formula & system & theory & remark & minimum adsorbate–surface O–Ru distance [angstrom] & internal O-O bond length of the adsorbate [angstrom] & d(O–H) in the adsorbate [angstrom] \\
\hline
OOH adsorbed on Ru(0001) precovered with 1.9 chd per nm² & 1.59 nm² cell, chd: 1,3-cyclohexadiene & rev-vdW-DF2 & an adsorbed state may be short-lived & 1.96 & 1.48 & 0.99 \\